K3Na3MnCl8 (space group R-3m, #166); r2SCAN+U+rVV10; electron effective mass: 0.46 electron masses